crystal & symmetry & experimental value & theory & result \\
\hline
monoclinic RuO$_2$ & P2$_1$/c & - & PBEsol+U & high-frequency dielectric constant ε$_∞$ 24.3; ε$_{ionic}$ 7.66; refractive index 4.93; birefringence δ 0.863; below-gap reflectance 0.439; electronic polarizability volume 6.45 Å³ per formula unit \\
Sr6SnO8 & Fm-3m & - & r2SCAN meta-GGA & high-frequency dielectric constant ε$_∞$ 3.35; ε$_{ionic}$ 8.74; refractive index 1.83; birefringence δ 0.000; below-gap reflectance 0.086; electronic polarizability volume 27.3 Å³ per formula unit \\
tetragonal ZrHf$_7$O$_{16}$ & I-4m2 & - & HSE06 hybrid DFT & high-frequency dielectric constant ε$_∞$ 4.48; refractive index 2.12; birefringence δ 0.094; below-gap reflectance 0.128; electronic polarizability volume 34.2 Å³ per formula unit \\
orthorhombic ZnF$_2$ & Pbcn & ZnF2 (rutile, P42/mnm): refractive index 1.497 (single crystal) & r2SCAN meta-GGA & high-frequency dielectric constant ε$_∞$ 2.44; ε$_{ionic}$ 5.53; refractive index 1.56; birefringence δ 0.018; below-gap reflectance 0.048; electronic polarizability volume 2.63 Å³ per formula unit \\
orthorhombic VMnSb$_2$O$_8$ & Cmmm & - & r2SCAN+U and HSE06 & high-frequency dielectric constant ε$_∞$ 4.45; ε$_{ionic}$ 7.29; refractive index 2.11; birefringence δ 0.247; below-gap reflectance 0.127; electronic polarizability volume 17.1 Å³ per formula unit \\
alpha-Zr$_2$N$_2$S & - & - & HSE06 hybrid DFT & high-frequency dielectric constant ε$_∞$ 7.96; refractive index 2.82; birefringence δ 0.015; below-gap reflectance 0.227; electronic polarizability volume 12.2 Å³ per formula unit \\
SrCaMnGaO5 & C2 & - & r2SCAN+U and HSE06 & high-frequency dielectric constant ε$_∞$ 3.93; ε$_{ionic}$ 9.66; refractive index 1.98; birefringence δ 0.102; below-gap reflectance 0.109; electronic polarizability volume 13.6 Å³ per formula unit \\
half-Heusler YNiBi & F-43m & - & HSE06 hybrid DFT & high-frequency dielectric constant ε$_∞$ 17.5; refractive index 4.19; birefringence δ 0.000; below-gap reflectance 0.377; electronic polarizability volume 13.6 Å³ per formula unit \\
triclinic C$_{16}$H$_{12}$NiO$_{12}$ & P-1 & - & r2SCAN+rVV10 and HSE06 & high-frequency dielectric constant ε$_∞$ 3.10; ε$_{ionic}$ 1.17; refractive index 1.76; birefringence δ 0.462; below-gap reflectance 0.076; electronic polarizability volume 35.8 Å³ per formula unit \\
orthorhombic ZrCa$_2$S$_4$ & Pbam & - & HSE06 hybrid DFT & high-frequency dielectric constant ε$_∞$ 5.65; refractive index 2.38; birefringence δ 0.193; below-gap reflectance 0.166; electronic polarizability volume 23.2 Å³ per formula unit \\
monoclinic CoZnCa$_3$O$_6$ & C2/c & - & r2SCAN+U and HSE06 & high-frequency dielectric constant ε$_∞$ 4.48; ε$_{ionic}$ 9.97; refractive index 2.12; birefringence δ 0.140; below-gap reflectance 0.128; electronic polarizability volume 16.0 Å³ per formula unit \\
huntite-type TmAl$_3$B$_4$O$_{12}$ & - & - & r2SCAN meta-GGA & high-frequency dielectric constant ε$_∞$ 3.07; ε$_{ionic}$ 6.81; refractive index 1.75; birefringence δ 0.072; below-gap reflectance 0.075; electronic polarizability volume 17.3 Å³ per formula unit \\
monoclinic PuKP$_2$S$_7$ & P2$_1$/c & - & r2SCAN and PBEsol+U & high-frequency dielectric constant ε$_∞$ 5.05; ε$_{ionic}$ 3.58; refractive index 2.25; birefringence δ 0.297; below-gap reflectance 0.148; electronic polarizability volume 37.6 Å³ per formula unit \\
orthorhombic MgCaBaP$_2$ & Cmc2$_1$ & - & HSE06 hybrid DFT & high-frequency dielectric constant ε$_∞$ 7.23; refractive index 2.69; birefringence δ 0.030; below-gap reflectance 0.210; electronic polarizability volume 21.1 Å³ per formula unit \\
monoclinic V$_2$MnSe$_4$ & C2/m & - & r2SCAN and PBEsol+U & high-frequency dielectric constant ε$_∞$ 20.2; ε$_{ionic}$ 3.65; refractive index 4.50; birefringence δ 1.578; below-gap reflectance 0.405; electronic polarizability volume 29.1 Å³ per formula unit \\
cubic CrNaK$_2$F$_6$ & Fm-3m & - & HSE06 hybrid DFT & high-frequency dielectric constant ε$_∞$ 2.05; refractive index 1.43; birefringence δ 0.000; below-gap reflectance 0.032; electronic polarizability volume 8.66 Å³ per formula unit \\
triclinic K$_2$Fe(SO$_4$)$_2$·2H$_2$O & P-1 & - & HSE06 hybrid DFT & high-frequency dielectric constant ε$_∞$ 2.36; refractive index 1.54; birefringence δ 0.050; below-gap reflectance 0.045; electronic polarizability volume 16.5 Å³ per formula unit \\
monoclinic VNbO$_4$ & P2$_1$/c & - & r2SCAN+U and HSE06 & high-frequency dielectric constant ε$_∞$ 5.94; ε$_{ionic}$ 47.9; refractive index 2.44; birefringence δ 0.069; below-gap reflectance 0.175; electronic polarizability volume 9.65 Å³ per formula unit \\
tetragonal Mg$_2$TeSe & I-42d & - & HSE06 hybrid DFT & high-frequency dielectric constant ε$_∞$ 4.63; refractive index 2.15; birefringence δ 0.003; below-gap reflectance 0.134; electronic polarizability volume 15.4 Å³ per formula unit \\
Cr2VS4 & Cm & - & r2SCAN and HSE06 & high-frequency dielectric constant ε$_∞$ 11.1; ε$_{ionic}$ 3.75; refractive index 3.33; birefringence δ 0.319; below-gap reflectance 0.290; electronic polarizability volume 21.3 Å³ per formula unit \\
orthorhombic MgBaF$_4$ & Cmc2$_1$ & refractive index 1.4678 (at 532 nm, along c) & r2SCAN meta-GGA & high-frequency dielectric constant ε$_∞$ 2.23; ε$_{ionic}$ 8.34; refractive index 1.49; birefringence δ 0.028; below-gap reflectance 0.039; electronic polarizability volume 6.02 Å³ per formula unit \\
AgCuAl2Te4 & I-42m & - & HSE06 hybrid DFT & high-frequency dielectric constant ε$_∞$ 7.56; refractive index 2.75; birefringence δ 0.043; below-gap reflectance 0.218; electronic polarizability volume 37.4 Å³ per formula unit \\
triclinic CuCaF$_6$ & P-1 & - & HSE06 hybrid DFT & high-frequency dielectric constant ε$_∞$ 3.25; refractive index 1.80; birefringence δ 0.249; below-gap reflectance 0.082; electronic polarizability volume 10.3 Å³ per formula unit \\
monoclinic V$_2$Mg$_2$CuO$_8$ & P2$_1$/c & - & HSE06 hybrid DFT & high-frequency dielectric constant ε$_∞$ 3.87; refractive index 1.97; birefringence δ 0.100; below-gap reflectance 0.106; electronic polarizability volume 16.8 Å³ per formula unit \\